Calculations on Os on Ga's site in zinc-blende GaAs in F-43m (charge +1, atom: As with 1 Os at 2.37 Å and 3 Ga at 2.50 Å, 2.4 Å from the defect) with r2SCAN ΔSCF (remark: such values missed their lab check; one k-point can split like atoms by about 0.3 eV) yield a binding-energy shift of the As 3d photoemission peak from its position in the defect-free material of 0.37 eV, an initial-state term of ΔEB(As 3d) (defective minus perfect crystal) of 0.49 eV and a core-hole screening component of the arsenic 3d XPS chemical shift vs. the defect-free crystal of -0.12 eV.